First-principles data

Compound; Space group; Case; Theory; Result
B20 cobalt monosilicide; P213; isolated Sn impurity; r2SCAN meta-GGA; "Sn solution energy E_sol 1.77 eV; solution energy of Sn referenced to its chemical potential at saturation 1.77 eV; Sn solute misfit volume ΔV 9.7 Å3"
Fe5Ir4; I4/mmm; dilute Sn solute; r2SCAN meta-GGA; "Sn solution energy E_sol 0.24 eV; solution energy of Sn referenced to its chemical potential at saturation 0.55 eV; Sn solute misfit volume ΔV 5.4 Å3"
Ti3AlC2; P63/mmc; dilute Sn solute; r2SCAN meta-GGA; "Sn solution energy E_sol -1.25 eV; solution energy of Sn referenced to its chemical potential at saturation -0.41 eV; Sn solute misfit volume ΔV 3.1 Å3"
Zr2Hf2N3; C2/m; isolated Sn impurity; r2SCAN meta-GGA; "Sn solution energy E_sol 4.00 eV; solution energy of Sn referenced to its chemical potential at saturation 5.38 eV; Sn solute misfit volume ΔV 5.3 Å3"
NbGe; P213; isolated Sn impurity; r2SCAN meta-GGA; "Sn solution energy E_sol 0.71 eV; solution energy of Sn referenced to its chemical potential at saturation 0.71 eV; Sn solute misfit volume ΔV 6.2 Å3"
AlCu3; Pmmn; isolated Sn impurity; r2SCAN meta-GGA; "Sn solution energy E_sol 0.51 eV; solution energy of Sn referenced to its chemical potential at saturation 0.51 eV; Sn solute misfit volume ΔV 8.1 Å3; binding energy Eb of the Sn–vacancy pair 0.29 eV"
GaTa2N; P63/mmc; isolated Sn impurity; r2SCAN meta-GGA; "Sn solution energy E_sol 1.17 eV; solution energy of Sn referenced to its chemical potential at saturation 1.17 eV; Sn solute misfit volume ΔV 5.0 Å3"
Zr4BN3; Pm-3m; isolated Sn impurity; DFT (PBEsol); "Sn solution energy E_sol 4.81 eV; solution energy of Sn referenced to its chemical potential at saturation 5.79 eV; Sn solute misfit volume ΔV 2.4 Å3"
Hf4N3; R3m; dilute Sn solute; r2SCAN meta-GGA; "Sn solution energy E_sol 1.71 eV; solution energy of Sn referenced to its chemical potential at saturation 2.26 eV; Sn solute misfit volume ΔV 5.6 Å3"
Ir3Co4; Immm; isolated Sn impurity; r2SCAN meta-GGA; "Sn solution energy E_sol -0.03 eV; solution energy of Sn referenced to its chemical potential at saturation 0.48 eV; Sn solute misfit volume ΔV 6.5 Å3"
NbHf2C2; C2/c; isolated Sn impurity; r2SCAN meta-GGA; "Sn solution energy E_sol 3.91 eV; solution energy of Sn referenced to its chemical potential at saturation 4.82 eV; Sn solute misfit volume ΔV 0.5 Å3"
CoMnGe4; I4/m; isolated Sn impurity; r2SCAN meta-GGA; "Sn solution energy E_sol 0.30 eV; solution energy of Sn referenced to its chemical potential at saturation 0.30 eV; Sn solute misfit volume ΔV 7.5 Å3"
Zr2HfN; Cmc21; isolated Sn impurity; r2SCAN meta-GGA; "Sn solution energy E_sol -0.06 eV; solution energy of Sn referenced to its chemical potential at saturation 1.58 eV; Sn solute misfit volume ΔV -1.0 Å3"
MoHf2C3; P-3m1; isolated Sn impurity; r2SCAN meta-GGA; "Sn solution energy E_sol 3.44 eV; solution energy of Sn referenced to its chemical potential at saturation 3.44 eV; Sn solute misfit volume ΔV 6.9 Å3"
Ni2Co7; P-31m; isolated Sn impurity; r2SCAN meta-GGA; "Sn solution energy E_sol 0.60 eV; solution energy of Sn referenced to its chemical potential at saturation 1.01 eV; Sn solute misfit volume ΔV 8.6 Å3"
Ir4Fe3; I4/mmm; isolated Sn impurity; r2SCAN meta-GGA; "Sn solution energy E_sol -0.18 eV; solution energy of Sn referenced to its chemical potential at saturation 0.29 eV; Sn solute misfit volume ΔV 7.3 Å3"
pentaniobium trisilicide (Nb5Si3); I4/mcm; isolated Sn impurity; r2SCAN meta-GGA; "Sn solution energy E_sol -0.65 eV; solution energy of Sn referenced to its chemical potential at saturation 0.02 eV; Sn solute misfit volume ΔV 8.7 Å3"
Zr5BN4; I4/m; isolated Sn impurity; r2SCAN meta-GGA; "Sn solution energy E_sol 5.13 eV; solution energy of Sn referenced to its chemical potential at saturation 6.30 eV; Sn solute misfit volume ΔV 2.1 Å3"